Calculated properties

With PBEsol+DMFT, we obtain for the (11-20) surface of Cu2FeAlO4 (P-3m1) (7.0 Å slab) a largest screened d-shell local moment in the paramagnetic phase of 4.741 μ_B and a largest instantaneous d-shell magnetic moment of 4.766 μ_B.
Calculations on a neutral Bi vacancy (site 2 of 3) in PbBi3Fe3TiO12 (P1) (40-atom cell) with PBEsol+DMFT (remark: not the ground state) yield a largest screened d-shell local moment in the paramagnetic phase of 4.673 μ_B and a largest instantaneous d-shell magnetic moment of 4.703 μ_B.
Calculations on the (110) surface of FeIr2Rh (Pmm2) (8.7 Å slab) with PBEsol+DMFT (remark: not the ground state) yield a largest screened d-shell local moment in the paramagnetic phase of 2.456 μ_B and a largest instantaneous d-shell magnetic moment of 2.754 μ_B.
With PBEsol+DMFT, we obtain for a (010) film of Mn2Ir (about 7 Å thick, with Pt for the outermost Ir) a largest screened d-shell local moment in the paramagnetic phase of 3.895 μ_B and a largest instantaneous d-shell magnetic moment of 3.998 μ_B.
With PBEsol+DMFT, we obtain for a Mn_Al center in A15 V3Al (substitution level 1/8) a largest screened d-shell local moment in the paramagnetic phase of 0.428 μ_B and a largest instantaneous d-shell magnetic moment of 2.123 μ_B.
With PBEsol+DMFT, we obtain for Ca3MnN4 (Pmn21) a largest screened d-shell local moment in the paramagnetic phase of 0.916 μ_B and a largest instantaneous d-shell magnetic moment of 1.954 μ_B.
Calculations on PbMn2Cl6 (P-31m) with PBEsol+DMFT yield a largest screened d-shell local moment in the paramagnetic phase of 4.865 μ_B and a largest instantaneous d-shell magnetic moment of 4.878 μ_B.
With PBEsol+DMFT, we obtain for a Ga_In center (site 2 of 2) in Mg12RhIn3 (P4/mmm) (substitution level 1/6) a largest screened d-shell local moment in the paramagnetic phase of 0.029 μ_B and a largest instantaneous d-shell magnetic moment of 0.939 μ_B.
Calculations on AlB2-type TiB2 (P6/mmm) with PBEsol+DMFT yield a largest screened d-shell local moment in the paramagnetic phase of 0.000 μ_B and a largest instantaneous d-shell magnetic moment of 1.552 μ_B.
Calculations on PdNi7 (Fm-3m) with PBEsol+DMFT yield a largest screened d-shell local moment in the paramagnetic phase of 0.400 μ_B and a largest instantaneous d-shell magnetic moment of 1.045 μ_B.
Calculations on the (001) surface of MoFe4 (I4/mmm) (14.5 Å slab) with PBEsol+DMFT yield a largest screened d-shell local moment in the paramagnetic phase of 2.747 μ_B and a largest instantaneous d-shell magnetic moment of 2.906 μ_B.
Calculations on TlFeSe2 (C2/m) with PBEsol+DMFT (remark: not the ground state) yield a largest screened d-shell local moment in the paramagnetic phase of 1.067 μ_B, a largest instantaneous d-shell magnetic moment of 2.095 μ_B and a quasiparticle mass enhancement 1/Z of 2.058.
Calculations on a V_Pt⁰ center in CrPt2Al (P4/mmm) (simulation box of 32 atoms) with PBEsol+DMFT yield a largest screened d-shell local moment in the paramagnetic phase of 4.084 μ_B and a largest instantaneous d-shell magnetic moment of 4.208 μ_B.
With PBEsol+DMFT, we obtain for CoPt2Ni2 (R3m) a largest screened d-shell local moment in the paramagnetic phase of 1.525 μ_B and a largest instantaneous d-shell magnetic moment of 1.895 μ_B.
With PBEsol+DMFT, we obtain for Ti4MnAu3 (P4/mmm) a largest screened d-shell local moment in the paramagnetic phase of 0.497 μ_B and a largest instantaneous d-shell magnetic moment of 1.814 μ_B.
With PBEsol+DMFT, we obtain for a Cr_Co center in L21 Co2MnGa (substitution level 1/16) a largest screened d-shell local moment in the paramagnetic phase of 3.290 μ_B and a largest instantaneous d-shell magnetic moment of 3.503 μ_B.
Calculations on Ta3MoZn8 (P3m1) with PBEsol+DMFT yield a largest screened d-shell local moment in the paramagnetic phase of 0.084 μ_B and a largest instantaneous d-shell magnetic moment of 1.744 μ_B.
With PBEsol+DMFT, we obtain for a Si_As center in Pt5NiAs (Pmmm) (substitution level 1/4) a largest screened d-shell local moment in the paramagnetic phase of 0.541 μ_B and a largest instantaneous d-shell magnetic moment of 1.065 μ_B.
With PBEsol+DMFT, we obtain for the (110) surface of Ta5WRu4 (P4/mmm) (6.8 Å slab) a largest screened d-shell local moment in the paramagnetic phase of 0.074 μ_B, a largest instantaneous d-shell magnetic moment of 1.512 μ_B and a quasiparticle mass enhancement 1/Z of 1.048.
Calculations on a V_Hf⁰ center in HfZrTi2N4 (P4/mmm) (simulation box of 32 atoms) with PBEsol+DMFT yield a largest screened d-shell local moment in the paramagnetic phase of 0.121 μ_B and a largest instantaneous d-shell magnetic moment of 1.423 μ_B.
With PBEsol+DMFT, we obtain for LiFePb2O6 (R3) a largest screened d-shell local moment in the paramagnetic phase of 1.270 μ_B, a largest instantaneous d-shell magnetic moment of 1.841 μ_B and a quasiparticle mass enhancement 1/Z of 3.254.
Calculations on Nb3AlC (Cmcm) with PBEsol+DMFT yield a largest screened d-shell local moment in the paramagnetic phase of 0.088 μ_B, a largest instantaneous d-shell magnetic moment of 1.713 μ_B and a quasiparticle mass enhancement 1/Z of 1.093.
With PBEsol+DMFT, we obtain for an As_Se center (next to 3 Cr and 1 In) in InCr4CoSe8 (I-4m2) (substitution level 1/16) a largest screened d-shell local moment in the paramagnetic phase of 3.192 μ_B and a largest instantaneous d-shell magnetic moment of 3.416 μ_B.
With PBEsol+DMFT, we obtain for HfNi6Sb (P4/mmm) a largest screened d-shell local moment in the paramagnetic phase of 0.063 μ_B, a largest instantaneous d-shell magnetic moment of 1.019 μ_B and a quasiparticle mass enhancement 1/Z of 1.343.